Simulation summary

When HfTiN2 [P-6m2] is calculated with PBE, the volume is 11 Å³/atom.
When a 2D form of Ga2TeSe (+2% uniaxial strain in its plane, at right angles to a shortest lattice vector, other dimensions held) is calculated with r2SCAN, the energy relative to the unstrained cell is 2.708 meV/atom and the uniaxial stress, positive in tension is 1.383 N/m.